Task: estimate the derived from r²SCAN and from AFQMC on cohesion (with the RPA's size correction) result for lithium niobate-type MgTiO$_3$.
Answer: AFQMC cohesive energy density 0.597 eV/Å³

Q: What does derived from r²SCAN and from AFQMC on cohesion (with the RPA's size correction) give for MgB$_2$O$_4$ (C2/c, #15)?
A: The AFQMC cohesive energy density is 0.807 eV/Å³.

Q: What does derived from r²SCAN and from AFQMC on cohesion (with the RPA's size correction) give for gamma-orthorhombic B?
A: The AFQMC cohesive energy density is 0.853 eV/Å³.

Task: estimate the derived from r²SCAN and from AFQMC on cohesion (with the RPA's size correction) result for α-B$_2$O$_3$.
Answer: AFQMC cohesive energy density 0.725 eV/Å³

Task: estimate the derived from r²SCAN and from AFQMC on cohesion (with the RPA's size correction) result for Li2B3O4N (I-4m2).
Answer: AFQMC cohesive energy density 0.871 eV/Å³

Q: What does derived from r²SCAN and from AFQMC on cohesion (with the RPA's size correction) give for orthorhombic BeSiN$_2$ (Pna2$_1$, #33)?
A: The AFQMC cohesive energy density is 0.710 eV/Å³.